Computed values

Crystal  Space group  Functional  Enthalpy of formation [eV/atom]
TiWC  P3m1  PET-OMAD-S (machine-learned potential)  -0.54